Computed values

Crystal; Symmetry; Case; Functional; Computed bandgap energy [eV]
CsCuF₆; R3̄; +1.5% biaxial strain parallel to (101̄0); DFT (r2SCAN); 1.30
Pb₂HfTiO₆; P4/mmm; -; DD-r2SCANH; 2.97